Relaxed structures from a DFT study of these cases:
- a 2-atom Sn cluster on Si(111), with one CH3 on each top Si atom
- a single Sn adatom on Si(111), with one CH3 on each top Si atom
- a 3-atom Sn cluster on Si(111), with one CH3 on each top Si atom
- a 4-atom Sn cluster on Si(111), with one CH3 on each top Si atom
- a 5-atom Sn cluster on Si(111), with one CH3 on each top Si atom
- a 6-atom Sn cluster on Si(111), with one CH3 on each top Si atom

They can include metastable forms and reference structures, such as a clean host or a free molecule. Learned potentials proposed many of the starting structures, and made any amorphous part.

A slab (C9H36Si54Sn6), relaxed in r2SCAN+rVV10 with the first 27 atoms held:
105
Lattice="11.531 0 0 -5.7655 9.9861 0 0 0 29.4" pbc="T T F"
H 1.919 1.111 2
H 5.762 1.111 2
H 9.606 1.111 2
H -0.003 4.44 2
H 3.841 4.44 2
H 7.684 4.44 2
H -1.925 7.769 2
H 1.919 7.769 2
H 5.762 7.769 2
Si 1.919 1.111 3.496
Si 5.762 1.111 3.496
Si 9.606 1.111 3.496
Si -0.003 4.44 3.496
Si 3.841 4.44 3.496
Si 7.684 4.44 3.496
Si -1.925 7.769 3.496
Si 1.919 7.769 3.496
Si 5.762 7.769 3.496
Si 3.841 0.002 4.28
Si 7.684 0.002 4.28
Si 11.528 0.002 4.28
Si 1.919 3.33 4.28
Si 5.762 3.33 4.28
Si 9.606 3.33 4.28
Si -0.003 6.659 4.28
Si 3.841 6.659 4.28
Si 7.684 6.659 4.28
Si 3.84 0.002 6.63
Si 7.685 0.002 6.628
Si 11.527 0.001 6.629
Si 1.919 3.332 6.629
Si 5.762 3.331 6.629
Si 9.606 3.33 6.628
Si -0.002 6.659 6.628
Si 3.841 6.66 6.628
Si 7.682 6.66 6.628
Si -0.002 2.221 7.41
Si 3.84 2.222 7.413
Si 7.684 2.221 7.41
Si -1.926 5.55 7.406
Si 1.92 5.551 7.413
Si 5.761 5.551 7.413
Si -3.848 8.88 7.413
Si -0.002 8.879 7.41
Si 3.84 8.878 7.417
Si -0.003 2.218 9.759
Si 3.837 2.223 9.764
Si 7.684 2.219 9.759
Si -1.927 5.551 9.753
Si 1.921 5.552 9.763
Si 5.759 5.552 9.763
Si -3.851 8.881 9.764
Si -0.002 8.877 9.759
Si 3.84 8.877 9.769
Si 5.76 1.11 10.543
Si 9.607 1.112 10.55
Si -0.004 4.44 10.534
Si 7.683 4.44 10.541
Si -1.927 7.771 10.541
Si 1.918 1.113 10.558
Si 3.84 4.44 10.557
Si 1.917 7.77 10.56
Si 5.762 7.768 10.56
C 5.768 1.117 12.45
C -0.009 4.446 12.442
C 7.686 4.444 12.447
C -1.919 7.772 12.447
C 1.92 1.118 12.465
C 9.612 1.122 12.455
C 3.842 4.443 12.464
C 1.913 7.774 12.469
C 5.768 7.769 12.467
H 6.386 0.308 12.846
H 6.175 2.059 12.823
H 10.013 2.062 12.842
H 0.591 3.625 12.84
H 8.28 3.618 12.843
H -1.026 4.342 12.827
H 6.67 4.344 12.837
H 0.403 5.382 12.825
H 8.104 5.374 12.839
H -1.309 6.954 12.836
H -2.928 7.65 12.847
H -1.515 8.708 12.836
H 2.522 0.297 12.858
H 10.221 0.309 12.855
H 0.907 1.009 12.858
H 4.76 1.003 12.854
H 8.602 1.008 12.855
H 2.331 2.052 12.853
H 4.448 3.624 12.857
H 2.831 4.329 12.86
H 4.252 5.376 12.855
H 6.372 6.947 12.858
H 2.511 6.951 12.864
H 0.899 7.672 12.86
H 4.756 7.659 12.862
H 2.329 8.706 12.857
H 6.181 8.701 12.857
Sn 6.449 2.911 15.853
Sn -0.291 4.724 16.012
Sn -1.552 7.296 16.236
Sn 7.679 0.362 16.303
Sn 8.27 5.18 16.309
Sn 9.385 2.479 16.418

A slab (C9H36Si54Sn6), relaxed in r2SCAN+rVV10 with the first 27 atoms held:
105
Lattice="11.531 0 0 -5.7655 9.9861 0 0 0 29.4" pbc="T T F"
H 1.919 1.111 2
H 5.762 1.111 2
H 9.606 1.111 2
H -0.003 4.44 2
H 3.841 4.44 2
H 7.684 4.44 2
H -1.925 7.769 2
H 1.919 7.769 2
H 5.762 7.769 2
Si 1.919 1.111 3.496
Si 5.762 1.111 3.496
Si 9.606 1.111 3.496
Si -0.003 4.44 3.496
Si 3.841 4.44 3.496
Si 7.684 4.44 3.496
Si -1.925 7.769 3.496
Si 1.919 7.769 3.496
Si 5.762 7.769 3.496
Si 3.841 0.002 4.28
Si 7.684 0.002 4.28
Si 11.528 0.002 4.28
Si 1.919 3.33 4.28
Si 5.762 3.33 4.28
Si 9.606 3.33 4.28
Si -0.003 6.659 4.28
Si 3.841 6.659 4.28
Si 7.684 6.659 4.28
Si 3.839 0.002 6.631
Si 7.682 0.001 6.63
Si 11.527 0.002 6.63
Si 1.918 3.331 6.63
Si 5.76 3.331 6.63
Si 9.605 3.331 6.63
Si -0.004 6.66 6.63
Si 3.838 6.659 6.629
Si 7.683 6.66 6.631
Si -0.003 2.222 7.409
Si 3.839 2.221 7.414
Si 7.681 2.221 7.407
Si 1.917 5.55 7.415
Si -1.926 5.551 7.41
Si 5.759 5.551 7.41
Si -3.849 8.879 7.414
Si -0.005 8.879 7.414
Si 3.839 8.877 7.409
Si -0.002 2.223 9.76
Si 3.838 2.223 9.767
Si 7.68 2.222 9.756
Si -1.926 5.553 9.76
Si 1.916 5.551 9.768
Si 5.756 5.554 9.761
Si -3.849 8.88 9.766
Si -0.006 8.879 9.767
Si 3.838 8.875 9.76
Si 9.604 1.111 10.532
Si 7.679 4.444 10.532
Si 1.916 1.113 10.554
Si 5.761 1.113 10.551
Si -0.008 4.44 10.551
Si 3.838 4.442 10.554
Si -1.929 7.77 10.554
Si 1.915 7.771 10.554
Si 5.76 7.771 10.553
C 9.602 1.114 12.436
C 7.684 4.444 12.436
C 1.914 1.115 12.46
C 5.77 1.119 12.459
C -0.014 4.435 12.458
C 3.84 4.443 12.461
C -1.931 7.767 12.46
C 1.915 7.772 12.461
C 5.756 7.772 12.46
H 10.215 0.305 12.837
H 8.59 0.993 12.828
H 6.164 2.063 12.842
H 9.996 2.057 12.822
H 8.315 3.64 12.821
H -1.028 4.3 12.841
H 6.679 4.303 12.838
H 8.072 5.387 12.828
H -2.942 7.635 12.85
H 4.742 7.655 12.847
H 2.526 0.302 12.854
H 6.39 0.311 12.85
H 0.902 0.99 12.851
H 4.761 0.991 12.857
H 2.309 2.054 12.853
H 0.602 3.624 12.852
H 4.455 3.63 12.853
H 2.829 4.316 12.852
H 0.371 5.375 12.858
H 4.236 5.382 12.852
H -1.314 6.957 12.854
H 2.527 6.958 12.854
H 6.362 6.955 12.855
H 0.903 7.649 12.85
H -1.54 8.707 12.855
H 2.313 8.71 12.854
H 6.159 8.708 12.853
Sn 7.909 2.346 15.898
Sn -0.73 2.121 16.003
Sn -2.318 4.934 15.993
Sn 8.717 0.837 18.216
Sn 7.023 3.786 18.226
Sn -1.659 3.465 18.406

A slab (C9H36Si54Sn6), relaxed in r2SCAN+rVV10 with the first 27 atoms held:
105
Lattice="11.531 0 0 -5.7655 9.9861 0 0 0 29.4" pbc="T T F"
H 1.919 1.111 2
H 5.762 1.111 2
H 9.606 1.111 2
H -0.003 4.44 2
H 3.841 4.44 2
H 7.684 4.44 2
H -1.925 7.769 2
H 1.919 7.769 2
H 5.762 7.769 2
Si 1.919 1.111 3.496
Si 5.762 1.111 3.496
Si 9.606 1.111 3.496
Si -0.003 4.44 3.496
Si 3.841 4.44 3.496
Si 7.684 4.44 3.496
Si -1.925 7.769 3.496
Si 1.919 7.769 3.496
Si 5.762 7.769 3.496
Si 3.841 0.002 4.28
Si 7.684 0.002 4.28
Si 11.528 0.002 4.28
Si 1.919 3.33 4.28
Si 5.762 3.33 4.28
Si 9.606 3.33 4.28
Si -0.003 6.659 4.28
Si 3.841 6.659 4.28
Si 7.684 6.659 4.28
Si 3.84 0.001 6.629
Si 7.684 0.001 6.628
Si 11.527 0.002 6.63
Si 1.917 3.331 6.629
Si 5.761 3.33 6.628
Si 9.606 3.33 6.629
Si -0.003 6.661 6.627
Si 3.839 6.66 6.628
Si 7.684 6.66 6.628
Si -0.004 2.221 7.414
Si 3.839 2.22 7.41
Si 7.684 2.219 7.409
Si -1.924 5.551 7.409
Si 1.917 5.551 7.411
Si 5.761 5.551 7.407
Si -3.848 8.878 7.414
Si -0.004 8.879 7.415
Si 3.84 8.879 7.414
Si -0.004 2.221 9.764
Si 3.838 2.218 9.759
Si 7.684 2.218 9.758
Si -1.923 5.552 9.757
Si 1.914 5.553 9.761
Si 5.761 5.551 9.755
Si -3.848 8.878 9.765
Si -0.005 8.879 9.766
Si 3.839 8.879 9.766
Si 3.837 4.44 10.535
Si 7.686 4.44 10.531
Si 1.917 1.111 10.554
Si 5.76 1.113 10.551
Si 9.605 1.112 10.554
Si -0.006 4.44 10.553
Si -1.927 7.769 10.554
Si 1.917 7.77 10.555
Si 5.761 7.768 10.553
C 3.841 4.44 12.442
C 7.689 4.442 12.434
C 1.918 1.111 12.46
C 5.76 1.126 12.457
C 9.603 1.116 12.46
C -0.007 4.442 12.46
C -1.927 7.766 12.459
C 1.916 7.77 12.461
C 5.763 7.758 12.46
H 6.143 2.076 12.837
H 9.995 2.057 12.85
H 4.462 3.627 12.824
H 8.293 3.621 12.828
H 2.833 4.312 12.841
H 6.678 4.33 12.829
H 4.241 5.38 12.827
H 8.097 5.376 12.826
H 6.385 6.946 12.843
H 2.533 0.299 12.852
H 6.391 0.329 12.857
H 10.22 0.306 12.854
H 0.906 0.983 12.85
H 4.753 0.988 12.853
H 8.593 0.988 12.853
H 2.312 2.05 12.852
H 0.602 3.625 12.851
H -1.019 4.323 12.851
H 0.396 5.378 12.85
H -1.312 6.954 12.852
H 2.534 6.961 12.855
H -2.937 7.639 12.853
H 0.905 7.641 12.851
H 4.754 7.622 12.854
H -1.532 8.705 12.852
H 2.308 8.711 12.853
H 6.156 8.695 12.858
Sn 5.058 4.465 15.931
Sn 7.331 2.706 15.984
Sn 7.415 6.11 16.021
Sn 4.969 2.854 18.337
Sn 7.436 4.375 18.326
Sn 5.087 6.075 18.349

A slab (C9H36Si54Sn6), relaxed in PBEsol with the first 27 atoms held:
105
Lattice="11.531 0 0 -5.7655 9.9861 0 0 0 29.4" pbc="T T F"
H 1.919 1.111 2
H 5.762 1.111 2
H 9.606 1.111 2
H -0.003 4.44 2
H 3.841 4.44 2
H 7.684 4.44 2
H -1.925 7.769 2
H 1.919 7.769 2
H 5.762 7.769 2
Si 1.919 1.111 3.496
Si 5.762 1.111 3.496
Si 9.606 1.111 3.496
Si -0.003 4.44 3.496
Si 3.841 4.44 3.496
Si 7.684 4.44 3.496
Si -1.925 7.769 3.496
Si 1.919 7.769 3.496
Si 5.762 7.769 3.496
Si 3.841 0.002 4.28
Si 7.684 0.002 4.28
Si 11.528 0.002 4.28
Si 1.919 3.33 4.28
Si 5.762 3.33 4.28
Si 9.606 3.33 4.28
Si -0.003 6.659 4.28
Si 3.841 6.659 4.28
Si 7.684 6.659 4.28
Si 3.841 0.003 6.625
Si 7.685 0.002 6.625
Si 11.529 0.002 6.625
Si -1.924 3.331 6.625
Si 1.92 3.332 6.625
Si 5.763 3.331 6.625
Si -0.002 6.66 6.625
Si 3.842 6.66 6.625
Si 7.684 6.66 6.624
Si -0.002 2.222 7.404
Si 3.842 2.222 7.405
Si 7.685 2.222 7.405
Si 5.763 5.55 7.405
Si -1.925 5.551 7.405
Si 1.92 5.551 7.405
Si -3.846 8.879 7.406
Si -0.002 8.879 7.405
Si 3.841 8.879 7.407
Si -0.001 2.22 9.75
Si 3.841 2.222 9.752
Si 7.687 2.221 9.752
Si -1.924 5.552 9.751
Si 1.923 5.552 9.753
Si 5.763 5.551 9.752
Si -3.846 8.879 9.752
Si -0.001 8.878 9.752
Si 3.843 8.879 9.754
Si 1.921 1.112 10.54
Si 5.764 1.112 10.535
Si 9.609 1.112 10.542
Si -0.001 4.441 10.531
Si 3.843 4.44 10.543
Si 7.685 4.441 10.538
Si -1.924 7.771 10.541
Si 1.921 7.771 10.543
Si 5.764 7.769 10.541
C 1.921 1.116 12.445
C 5.764 1.116 12.442
C 9.618 1.116 12.447
C -0.002 4.445 12.441
C 3.841 4.447 12.448
C 7.684 4.439 12.446
C -1.923 7.774 12.449
C 1.917 7.772 12.449
C 5.767 7.77 12.446
H 2.561 0.311 12.839
H 6.417 0.324 12.839
H 10.266 0.316 12.838
H 0.904 0.965 12.839
H 4.749 0.958 12.838
H 2.299 2.074 12.836
H 6.134 2.082 12.826
H 9.992 2.076 12.837
H 0.637 3.639 12.836
H 4.486 3.648 12.85
H 8.313 3.624 12.84
H -1.023 4.299 12.831
H 2.825 4.291 12.842
H 6.663 4.299 12.836
H 0.377 5.406 12.826
H 4.213 5.408 12.836
H 8.074 5.39 12.845
H -1.28 6.971 12.845
H 2.555 6.966 12.843
H 6.408 6.966 12.839
H -2.938 7.617 12.845
H 0.898 7.623 12.839
H 4.75 7.619 12.841
H -1.549 8.734 12.839
H 2.296 8.729 12.843
H 6.144 8.728 12.837
H 8.607 0.961 12.856
Sn 6.443 2.839 15.873
Sn -0.361 4.524 16.054
Sn -1.518 7.123 16.421
Sn 8.238 5.057 16.492
Sn 7.539 0.283 16.553
Sn 9.316 2.35 16.641

A slab (C9H36Si54Sn6), relaxed in rev-vdW-DF2 with the first 27 atoms held:
105
Lattice="11.531 0 0 -5.7655 9.9861 0 0 0 29.4" pbc="T T F"
H 1.919 1.111 2
H 5.762 1.111 2
H 9.606 1.111 2
H -0.003 4.44 2
H 3.841 4.44 2
H 7.684 4.44 2
H -1.925 7.769 2
H 1.919 7.769 2
H 5.762 7.769 2
Si 1.919 1.111 3.496
Si 5.762 1.111 3.496
Si 9.606 1.111 3.496
Si -0.003 4.44 3.496
Si 3.841 4.44 3.496
Si 7.684 4.44 3.496
Si -1.925 7.769 3.496
Si 1.919 7.769 3.496
Si 5.762 7.769 3.496
Si 3.841 0.002 4.28
Si 7.684 0.002 4.28
Si 11.528 0.002 4.28
Si 1.919 3.33 4.28
Si 5.762 3.33 4.28
Si 9.606 3.33 4.28
Si -0.003 6.659 4.28
Si 3.841 6.659 4.28
Si 7.684 6.659 4.28
Si 3.84 0.002 6.637
Si 7.686 0.002 6.636
Si 11.527 0.001 6.636
Si 1.919 3.331 6.636
Si 5.762 3.331 6.637
Si 9.606 3.33 6.635
Si -0.002 6.659 6.635
Si 3.841 6.66 6.636
Si 7.683 6.66 6.636
Si -0.002 2.22 7.426
Si 3.84 2.222 7.429
Si 7.684 2.221 7.427
Si -1.926 5.551 7.423
Si 1.921 5.551 7.428
Si 5.761 5.551 7.43
Si -3.848 8.879 7.43
Si -0.002 8.878 7.426
Si 3.841 8.878 7.433
Si -0.002 2.218 9.782
Si 3.839 2.222 9.787
Si 7.685 2.22 9.782
Si -1.926 5.551 9.777
Si 1.922 5.552 9.786
Si 5.761 5.551 9.787
Si -3.849 8.88 9.788
Si -0.002 8.876 9.782
Si 3.842 8.877 9.792
Si 1.919 1.112 10.587
Si 5.761 1.109 10.571
Si 9.608 1.112 10.58
Si -0.003 4.44 10.563
Si 3.841 4.44 10.586
Si 7.685 4.44 10.572
Si -1.925 7.77 10.573
Si 1.918 7.769 10.587
Si 5.764 7.768 10.589
C 1.919 1.117 12.504
C 5.767 1.113 12.487
C 9.612 1.121 12.495
C -0.008 4.445 12.48
C 3.841 4.443 12.502
C 7.689 4.442 12.488
C -1.92 7.769 12.489
C 1.913 7.773 12.505
C 5.768 7.767 12.506
H 2.547 0.305 12.899
H 6.408 0.313 12.884
H 10.246 0.316 12.894
H 0.902 0.981 12.899
H 4.754 0.971 12.89
H 8.598 0.981 12.896
H 2.31 2.067 12.896
H 6.152 2.071 12.867
H 9.995 2.076 12.884
H 0.617 3.633 12.879
H 4.471 3.634 12.899
H 8.308 3.623 12.883
H -1.029 4.313 12.868
H 2.824 4.302 12.899
H 6.669 4.315 12.88
H 0.382 5.398 12.866
H 4.228 5.394 12.896
H 8.088 5.387 12.884
H -1.286 6.961 12.882
H 2.536 6.958 12.903
H 6.397 6.955 12.899
H -2.934 7.624 12.889
H 0.893 7.642 12.897
H 4.752 7.63 12.903
H -1.535 8.722 12.882
H 2.307 8.722 12.898
H 6.158 8.717 12.9
Sn 6.426 2.838 15.957
Sn -0.277 4.696 16.111
Sn 7.677 0.264 16.433
Sn -1.56 7.289 16.389
Sn 9.394 2.416 16.549
Sn 8.251 5.14 16.456

A slab (C9H36Si54Sn6), relaxed in PBEsol with the first 27 atoms held:
105
Lattice="11.531 0 0 -5.7655 9.9861 0 0 0 29.4" pbc="T T F"
H 1.919 1.111 2
H 5.762 1.111 2
H 9.606 1.111 2
H -0.003 4.44 2
H 3.841 4.44 2
H 7.684 4.44 2
H -1.925 7.769 2
H 1.919 7.769 2
H 5.762 7.769 2
Si 1.919 1.111 3.496
Si 5.762 1.111 3.496
Si 9.606 1.111 3.496
Si -0.003 4.44 3.496
Si 3.841 4.44 3.496
Si 7.684 4.44 3.496
Si -1.925 7.769 3.496
Si 1.919 7.769 3.496
Si 5.762 7.769 3.496
Si 3.841 0.002 4.28
Si 7.684 0.002 4.28
Si 11.528 0.002 4.28
Si 1.919 3.33 4.28
Si 5.762 3.33 4.28
Si 9.606 3.33 4.28
Si -0.003 6.659 4.28
Si 3.841 6.659 4.28
Si 7.684 6.659 4.28
Si 3.839 0.002 6.628
Si 7.682 0.001 6.627
Si 11.527 0.002 6.627
Si 1.918 3.331 6.627
Si 5.76 3.331 6.627
Si 9.605 3.331 6.627
Si -0.004 6.66 6.627
Si 3.838 6.659 6.626
Si 7.683 6.66 6.627
Si -0.003 2.222 7.403
Si 3.839 2.221 7.408
Si 7.681 2.221 7.4
Si 1.917 5.55 7.408
Si -1.926 5.551 7.403
Si 5.759 5.551 7.404
Si -3.849 8.879 7.407
Si -0.005 8.879 7.408
Si 3.839 8.877 7.403
Si 7.68 2.222 9.747
Si -0.002 2.223 9.751
Si 3.838 2.223 9.759
Si -1.926 5.553 9.752
Si 1.916 5.551 9.759
Si 5.756 5.554 9.752
Si -3.849 8.88 9.758
Si -0.006 8.879 9.759
Si 3.838 8.875 9.752
Si 1.916 1.113 10.544
Si 5.761 1.113 10.541
Si 9.604 1.111 10.522
Si -0.008 4.44 10.541
Si 3.838 4.442 10.544
Si 7.679 4.444 10.522
Si -1.929 7.77 10.544
Si 1.915 7.771 10.544
Si 5.76 7.771 10.543
C 1.914 1.115 12.449
C 5.77 1.119 12.449
C 9.602 1.114 12.426
C -0.014 4.435 12.447
C 7.684 4.444 12.426
C -1.931 7.767 12.449
C 5.756 7.772 12.45
C 3.84 4.443 12.45
C 1.915 7.772 12.45
H 2.564 0.319 12.845
H 6.428 0.327 12.841
H 10.253 0.321 12.829
H 0.897 0.949 12.842
H 4.756 0.95 12.848
H 8.585 0.952 12.819
H 2.276 2.078 12.844
H 6.131 2.087 12.833
H 9.963 2.081 12.813
H 0.639 3.64 12.843
H 4.492 3.647 12.844
H 8.352 3.656 12.812
H -1.033 4.259 12.832
H 2.824 4.275 12.843
H 6.674 4.262 12.829
H 0.338 5.399 12.849
H 4.203 5.406 12.843
H 8.039 5.411 12.819
H -1.277 6.973 12.845
H 2.564 6.974 12.845
H 6.4 6.971 12.846
H -2.946 7.594 12.841
H 0.898 7.608 12.841
H 4.737 7.614 12.838
H -1.573 8.731 12.846
H 2.28 8.734 12.845
H 6.125 8.732 12.844
Sn 7.909 2.346 15.889
Sn -0.73 2.121 15.994
Sn -2.318 4.934 15.984
Sn 8.717 0.837 18.207
Sn 7.023 3.786 18.216
Sn -1.659 3.465 18.397

A slab (C9H36Si54Sn6), relaxed in rev-vdW-DF2 with the first 27 atoms held:
105
Lattice="11.531 0 0 -5.7655 9.9861 0 0 0 29.4" pbc="T T F"
H 1.919 1.111 2
H 5.762 1.111 2
H 9.606 1.111 2
H -0.003 4.44 2
H 3.841 4.44 2
H 7.684 4.44 2
H -1.925 7.769 2
H 1.919 7.769 2
H 5.762 7.769 2
Si 1.919 1.111 3.496
Si 5.762 1.111 3.496
Si 9.606 1.111 3.496
Si -0.003 4.44 3.496
Si 3.841 4.44 3.496
Si 7.684 4.44 3.496
Si -1.925 7.769 3.496
Si 1.919 7.769 3.496
Si 5.762 7.769 3.496
Si 3.841 0.002 4.28
Si 7.684 0.002 4.28
Si 11.528 0.002 4.28
Si 1.919 3.33 4.28
Si 5.762 3.33 4.28
Si 9.606 3.33 4.28
Si -0.003 6.659 4.28
Si 3.841 6.659 4.28
Si 7.684 6.659 4.28
Si 3.841 0.002 6.637
Si 7.684 0.001 6.636
Si 11.528 0.001 6.636
Si 1.92 3.331 6.636
Si 5.761 3.331 6.636
Si 9.607 3.33 6.636
Si -0.002 6.66 6.636
Si 3.839 6.658 6.635
Si 7.684 6.659 6.636
Si -0.002 2.221 7.426
Si 3.841 2.221 7.43
Si 7.683 2.22 7.424
Si 1.919 5.549 7.431
Si -1.924 5.55 7.426
Si 5.761 5.551 7.427
Si -3.847 8.878 7.43
Si -0.003 8.878 7.43
Si 3.84 8.876 7.426
Si 0 2.221 9.782
Si 3.841 2.221 9.789
Si 7.683 2.22 9.778
Si 1.919 5.549 9.79
Si -1.923 5.551 9.782
Si 5.759 5.552 9.783
Si -3.846 8.878 9.788
Si -0.003 8.878 9.789
Si 3.841 8.874 9.782
Si 1.919 1.111 10.583
Si 5.764 1.112 10.58
Si 9.607 1.109 10.563
Si -0.004 4.439 10.579
Si 3.841 4.44 10.584
Si 7.683 4.442 10.563
Si -1.925 7.768 10.583
Si 1.919 7.769 10.584
Si 5.763 7.769 10.583
C 1.919 1.114 12.498
C 5.772 1.117 12.498
C 9.606 1.112 12.476
C -0.009 4.435 12.495
C 3.844 4.441 12.501
C 7.688 4.442 12.476
C -1.926 7.766 12.498
C 1.919 7.771 12.501
C 5.761 7.771 12.5
H 2.555 0.309 12.894
H 6.414 0.316 12.891
H 10.246 0.312 12.877
H 0.903 0.965 12.894
H 4.759 0.967 12.898
H 8.591 0.963 12.872
H 2.296 2.068 12.893
H 6.149 2.075 12.884
H 9.98 2.071 12.865
H 0.629 3.631 12.891
H 4.482 3.636 12.894
H 8.338 3.646 12.865
H -1.027 4.278 12.883
H 2.829 4.292 12.895
H 6.677 4.28 12.879
H 0.36 5.39 12.896
H 4.224 5.395 12.894
H 8.058 5.401 12.87
H -1.288 6.963 12.894
H 2.553 6.964 12.896
H 6.391 6.962 12.896
H -2.941 7.614 12.892
H 0.903 7.624 12.893
H 4.744 7.63 12.892
H -1.551 8.721 12.894
H 2.3 8.724 12.895
H 6.146 8.723 12.893
Sn 7.898 2.34 15.99
Sn -0.711 2.109 16.1
Sn -2.321 4.958 16.096
Sn 8.703 0.809 18.332
Sn 6.996 3.789 18.344
Sn -1.655 3.462 18.525
